Simulation summary

## bare TiN(100) surface, bis(ethylcyclopentadienyl)ruthenium adsorbed on a full inhibitor layer of pyrrole (bound by pyrrole → C4H4N* + ½ H2; 3.9 per nm²), 1.78 nm² supercell, gas pressure 10 Pa
transition-state theory on rev-vdW-DF2//r2SCAN+rVV10 results
remark: not checked against measurements; the inhibitors move aside, over an unknown barrier; with estimated vibrations
lg θeq for molecular adsorption at 250 °C, with no reactions considered: -11.2

## a-Al2O3 (7.2 OH/nm²), MoO2Cl2 adsorbed on a full inhibitor layer of benzotriazole (bound by benzotriazole + OH* → C6H4N3* + H2O; 3.6 per nm²), less one molecule per cell,, 1.11 nm² supercell, gas pressure 10 Pa
transition-state theory on r2SCAN+rVV10 results
remark: not checked against measurements; one patch of a glass that a learned potential made; the slab has a lower form; with estimated vibrations
lg θeq for molecular adsorption at 400 °C, with no reactions considered: -4.7

## a-SiO2 (4.1 OH/nm²), bis(cyclopentadienyl)ruthenium adsorbed, 1.45 nm² supercell, gas pressure 10 Pa
transition-state theory on rev-vdW-DF2//r2SCAN+rVV10 results
remark: not checked against measurements; one patch of a glass that a learned potential made; the slab has a lower form
lg θeq for molecular adsorption at 250 °C, with no reactions considered: -4.7

## amorphous HfO2 with 6.7 OH per nm², (cyclopentadienyl)tris(dimethylamido)hafnium adsorbed on a full inhibitor layer of HCOOH (bound by HCOOH + OH* → CHO2* + H2O; 6.7 per nm²), 1.19 nm² cell, gas at 10 Pa
transition-state theory on r2SCAN+rVV10 results
remark: not checked against measurements; one patch of a glass that a learned potential made; with estimated vibrations
lg θeq for molecular adsorption at 250 °C, with no reactions considered: -6.0

## amorphous Si3N4 with 4.3 NH2 and 4.3 NH per nm², Ge2H6 adsorbed, 1.16 nm² cell, gas at 10 Pa
transition-state theory on rev-vdW-DF2//r2SCAN+rVV10 results
remark: not checked against measurements; one patch of a glass that a learned potential made; the slab has a lower form
lg θeq for molecular adsorption at 250 °C, with no reactions considered: -8.8

## bare Ru(0001) surface, AlCl3 adsorbed on a full inhibitor layer of aniline (bound by aniline → C6H6N* + ½ H2; 1.9 per nm²), 1.57 nm² supercell, gas pressure 10 Pa
transition-state theory on optB88-vdW//r2SCAN+rVV10 results
remark: not checked against measurements; with estimated vibrations
lg θeq for molecular adsorption at 250 °C, with no reactions considered: 0.0

## bare Cu(111) surface, RuO4 adsorbed on a full inhibitor layer of hexanethiol (bound by HexSH → C6H13S* + ½ H2; 6.1 per nm²), less one molecule per cell,, 1.48 nm² supercell, gas pressure 10 Pa
transition-state theory on r2SCAN+rVV10 results
remark: not checked against measurements; with estimated vibrations
lg θeq for molecular adsorption at 250 °C, with no reactions considered: 0.0

## bare Mo(110), Mo(CO)6 adsorbed on a full inhibitor layer of (dimethylamino)trimethylsilane (bound by SiMe3(NMe2) → SiC5H14N* + ½ H2; 2.0 per nm²), 1.54 nm² cell, gas at 10 Pa
transition-state theory on r2SCAN+rVV10 results
remark: not checked against measurements; it binds more strongly between the inhibitors; its electronic state is in doubt; with estimated vibrations
lg θeq for molecular adsorption at 250 °C, with no reactions considered: -10.2

## bare W(110), HfCl4 adsorbed on a full inhibitor layer of benzaldehyde (bound by benzaldehyde → C7H5O* + ½ H2; 2.0 per nm²), 1.48 nm² cell, gas at 10 Pa
transition-state theory on optB88-vdW//r2SCAN+rVV10 results
remark: not checked against measurements; the inhibitors move aside, over an unknown barrier; with estimated vibrations
lg θeq for molecular adsorption at 250 °C, with no reactions considered: -2.3

## Si0.5Ge0.5(100)-(2×1) slab with one Cl adsorbed on each atom of the surface dimers, GeH4 adsorbed, 1.22 nm² supercell, gas pressure 10 Pa
transition-state theory on ωB97M-V//r2SCAN+rVV10 results
remark: not checked against measurements; one random arrangement of the alloy
lg θeq for molecular adsorption at 250 °C, with no reactions considered: -8.4

## hydroxylated monoclinic ZrO2(-111) facet bearing 4.5 bridging OH groups per square nanometer, HfCl4 adsorbed on a full inhibitor layer of (dimethylamino)trimethylsilane (bound by SiMe3(NMe2) + H* → SiC3H9* + C2H7N; 3.0 per nm²), 1.33 nm² supercell, gas pressure 10 Pa
transition-state theory on r2SCAN+rVV10 results
remark: not checked against measurements; with estimated vibrations
lg θeq for molecular adsorption at 250 °C, with no reactions considered: -10.1